Calculated properties

According to PBE0, the strontium-strontium pair (Sr$_{\mathrm{Hf}}$–Sr$_{\mathrm{Hf}}$) in monoclinic hafnium(IV) oxide (space group P2$_{1}$/c) has an E$_{b}$ for (Sr$_{\mathrm{Hf}}$–Sr$_{\mathrm{Hf}}$)′′′′ from Sr$_{\mathrm{Hf}}$′′ + Sr$_{\mathrm{Hf}}$′′ (positive if bound) of -0.69 eV.
At the r²SCAN level, the silicon-magnesium pair (Si$_{\mathrm{Al}}$–Mg$_{\mathrm{Al}}$) in sapphire (aluminum(III) oxide) shows an E$_{b}$ for (Mg$_{\mathrm{Al}}$–Si$_{\mathrm{Al}}$)$^{•}$ from Mg$_{\mathrm{Al}}^{×}$ + Si$_{\mathrm{Al}}^{•}$ (positive if bound) of 0.20 eV, an E$_{b}$ for (Mg$_{\mathrm{Al}}$–Si$_{\mathrm{Al}}$)$^{×}$ from Mg$_{\mathrm{Al}}$′ + Si$_{\mathrm{Al}}^{•}$ (positive if bound) of 0.56 eV and an E$_{b}$ for (Mg$_{\mathrm{Al}}$–Si$_{\mathrm{Al}}$)′′ from Mg$_{\mathrm{Al}}$′ + Si$_{\mathrm{Al}}$′ (positive if bound) of -0.06 eV.